Simulation summary

compound; space group; method; result
C₈H₈BrNO₄S; P-1; r2SCAN+rVV10; average electron effective mass 5.00 m0
RbPd2F5; Imma; r2SCAN shifted to the HSE06 gap; "index of refraction for a-polarized light (589 nm) 1.76; index of refraction along b at a wavelength of 589 nm 1.85; refractive index n in the crystallographic c direction at λ = 589 nm 1.85"
K2UI5; Pnma; HSE06; calculated minimum vertical gap between the valence and conduction bands 2.89 eV
BaCo₃(P₂O₇)₂; P2₁/c; r2SCAN+U; C46 -2.5 GPa